formula, system, method, remark, "theoretical intrinsic coercivity from the steepest slope of the polarization-reversal path, forward [MV/cm]", "theoretical intrinsic coercivity from the steepest slope of the polarization-reversal path, backward [MV/cm]"
"polar o-ZrO2 with 6.25% of the cations replaced by La, placed by filling adjacent cation planes normal to its b axis in turn, and 1.56% of the O sites vacant for compensation", "σ = 0, Zr30La2O63 cell, uniform +P → tetragonal → −P switching", PBEsol, the same calculation in r2SCAN+rVV10 missed its lab check; real films switch at far lower fields, 15.0, 10.4
"polar orthorhombic (Pca21) ZrO2 with La on 6.25% of the cation sites, Ce on 3.12% of the cation sites and compensating vacancies on 1.56% of the O sites", "stress-free, one quasi-random Zr29La2CeO63 cell, uniform polarization reversal with oxygen crossing the cation planes, through Pbcm", PBEsol, the same calculation in r2SCAN+rVV10 missed its lab check; real films switch at far lower fields, 14.2, 14.3
polar orthorhombic (Pca21) Hf0.5Zr0.5O2 with Ga on 6.25% of the cation sites and compensating vacancies on 1.56% of the O sites, "(001) film at -3% biaxial strain, one quasi-random Hf15Zr15Ga2O63 cell, uniform polarization reversal with the polar and spacer layers swapping roles", r²SCAN, the same calculation in r2SCAN+rVV10 missed its lab check; real films switch at far lower fields, 9.4, 7.4
"polar orthorhombic (Pca21) Hf0.5Zr0.5O2 with Gd on 6.25% of the cation sites, Ti on 3.12% of the cation sites and compensating vacancies on 1.56% of the O sites", "stress-free, one quasi-random Zr15Hf14Gd2TiO63 cell, uniform polarization reversal with the polar and spacer layers swapping roles", PBEsol, the same calculation in r2SCAN+rVV10 missed its lab check; real films switch at far lower fields, 8.6, 7.1
"HfO2:(In,Nb) in the polar Pca2₁ phase, on 3.12% and 3.12% of cation sites respectively", "stress-free, single Hf30InNbO64 special quasirandom structure, collective polarization reversal through the nonpolar tetragonal intermediate", r2SCAN+rVV10, this method missed its lab check; real films switch at far lower fields, 18.4, 17.9
Ga-substituted wurtzite Al0.67Sc0.33N (8.33% cation-site substitution), "uniform switching path through layered-hexagonal, (0001) film, ε_biax = +3%, one quasirandom Al28Sc16Ga4N48 cell", PBEsol, the same calculation in r2SCAN+rVV10 missed its lab check; real films switch at far lower fields, 7.5, 7.4
Ca-doped polar orthorhombic HfO2 (Pca2₁) with Ca on 3.12% of cation sites and charge-compensating vacancies on 1.56% of O sites, "(001) epitaxial film, biaxial strain of +1%, alloy modelled by one Hf31CaO63 SQS, spatially uniform switching by oxygen transit through the metal planes, via Pbcm", PBEsol, the same calculation in r2SCAN+rVV10 missed its lab check; real films switch at far lower fields, 18.2, 18.2
"ZrO2:(La,Ta) in the polar Pca2₁ phase, on 12.5% and 12.5% of cation sites respectively", "stress-free, single Zr24La4Ta4O64 special quasirandom structure, collective polarization reversal through the nonpolar tetragonal intermediate", r2SCAN+rVV10, this method missed its lab check; the polar phase is strongly distorted; real films switch at far lower fields, 6.2, 7.3
Y-doped polar orthorhombic ZrO2 (Pca2₁) with Y on 6.25% of cation sites and charge-compensating vacancies on 1.56% of O sites, "(111) film, 0% biaxial strain, Zr30Y2O63 SQS cell, homogeneous polarization switching via the tetragonal phase", r2SCAN+rVV10, this method missed its lab check; real films switch at far lower fields, 7.5, 5.9
orthorhombic Pca2₁ Hf0.5Zr0.5O2, "(001) epitaxial film, biaxial strain of -2%, alloy modelled by one Hf16Zr16O64 SQS, spatially uniform switching by oxygen transit through the metal planes, via Pbcm", PBEsol, the same calculation in r2SCAN+rVV10 missed its lab check; real films switch at far lower fields, 16.5, 16.5
Cd-substituted wurtzite ZnO (33.3% cation-site substitution), "zero pressure, single Zn32Cd16O48 SQS realization, uniform (no nucleation or domain walls) switching through the layered hexagonal structure", r2SCAN+rVV10, this method missed its lab check; real films switch at far lower fields, 13.8, 14.0
"Zn and Ti co-doped wurtzite AlN (4.17% and 4.17% of cation sites, respectively)", "zero pressure, single Al44Zn2Ti2N48 SQS realization, uniform (no nucleation or domain walls) switching through the layered hexagonal structure", r2SCAN+rVV10, this method missed its lab check; real films switch at far lower fields, 28.5, 28.2